DFT results

DFT (r2SCAN) gives a V$_\text{Ir}^{0}$ center (site 1 of 2) in orthorhombic B2 Ir3 (No. 43) (supercell size: 30 atoms, chemical potential limit: B-rich) a formation energy of 1.30 eV. hybrid DFT (HSE06) gives a Zr$_\text{Na}^{0}$ center in trigonal sodium hexafluorozirconate(IV) (No. 162) (27-atom cell, chemical potentials of the pure elements) (remark: doubtful: it includes the strain energy of another functional's geometry) a formation energy of 5.07 eV. GFN1-xTB (tight binding) gives a W$_\text{Mo}^{0}$ center in orthorhombic Mo2 S8 Ti1 W1 (No. 44) (24 atoms per supercell) a density of states within about 0.4 eV of the Fermi energy of 0.340 states/eV per atom. DFT-PBEsol gives the (100) surface plane of monoclinic Ba1 O3 Pd1 (No. 12) (thickness t = 4.9 Å) an electron affinity of 2.46 eV. DFT-PBEsol gives orthorhombic ordered CoGe$_{1.5}$Sn$_{0.5}$ (No. 39) a ΔH$_{f}$ of -0.17 eV atom⁻¹. MS-B86bl gives an O$_\text{i}^{0}$ center in triclinic Al1 In5 P1 Sb5 (No. 1) (36 atoms per supercell) a computed HOMO-LUMO gap of 0.094 eV. hybrid DFT (HSE06) predicts that rhombohedral ordered In$_{0.5}$Al$_{0.5}$Se (No. 160) has a computed HOMO-LUMO gap of 0.105 eV. hybrid DFT (HSE06) predicts that a V$_\text{Se}^{0}$ center (site 2 of 5) in monoclinic ordered CdSe$_{0.875}$Te$_{0.125}$ (No. 6) (32 atoms per supercell) has an average outward breathing displacement of the defect's nearest neighbours of -0.270 Å and a maximum atomic displacement in the host lattice of 0.748 Å. DFT (r2SCAN) gives Cd4Zn2S3Te3 (P3m1) a lattice constant a of 4.298 Å and a length of lattice vector c of 21.02 Å. DFT (r2SCAN) predicts that Cd2BiAsO6 (Cmc21) has a lattice constant a of 8.659 Å, a b lattice parameter of 11.97 Å and a length of lattice vector c of 5.463 Å. HISS gives the (110) surface of Ir3Rh5 (P4/mmm) (9.5 Å film) (remark: doubtful) a density of states within about 0.2 eV of the Fermi energy of 0.781 states/eV per atom. PET-MAD-S 1.6 (machine-learned potential) gives a V$_\text{Ag}^{0}$ center (site 1 of 2) in tetragonal Ag4 Zn3 (No. 139) (supercell size: 35 atoms, chemical potential limit: Zn-rich) (remark: doubtful: it relaxed to a cell whose proportions differ from the given one's by over 8%) a formation energy of 0.61 eV. PET-OMat-S (machine-learned potential) predicts that Ba2SnSiGe2 (Pc) has a mean atomic volume of 30.1 Å³/atom. HSE12s gives the (001) surface plane of orthorhombic C3 Fe1 La3 (No. 63) (thickness t = 10.9 Å) (remark: doubtful: it includes the strain energy of another functional's geometry) a specific surface energy of 0.95 J/m^2. DFT-PBEsol gives Zr substituting for Hf in Hf2FeIr2CuGa2 (P-4m2) (25% Zr) a density of states within about 0.4 eV of the Fermi energy of 0.472 states/eV per atom and a spin polarisation of the electronic states near the Fermi level of 25.00 %. PET-OMat-S (machine-learned potential) predicts that SrScCuSeTe2 (Cmcm) has a mean atomic volume of 26.1 Å³/atom.